With RPBE//r2SCAN+rVV10, we obtain for the etch step (*O)SiF3 + HF(g) + H2O(g) → *OH + H2O(g) + SiF4(g) (HF breaking the last Si-O back bond, with H2O as the proton's relay; once the site has reacted with 2 HF) on α-cristobalite SiO2(101) with a surface F concentration of 4.9 × 10¹⁴ atoms/cm² (1.63 nm² cell) (remark: r2SCAN+rVV10 missed its lab check on barriers; a higher saddle may lie on the way; the saddle covers only a later part of the step) an activation barrier (from the adsorbed state) of 1.11 eV, a transition-state energy (relative to the separated reactants) of 0.84 eV and an overall barrier (largest rise from any state to a later one, desorption included) of 1.11 eV.